compound & symmetry & case & theory & remark & result \\
\hline
Ga$_{3}$N$_{2}$P & P3m1, #156 & neutral Ga-site vacancy (V$_{Ga}$) (next to 1 N), 24 atoms/cell & r²SCAN & - & maximum host-atom displacement 0.433 Å \\
MgZr$_{3}$Ir$_{2}$NiAlGa & Pm, #6 & - & r²SCAN & doubtful: the k-mesh, or the interpolation on it, may be too coarse & cell length a 7.255 Å; cell parameter along the b axis 3.381 Å; lattice constant c 7.256 Å \\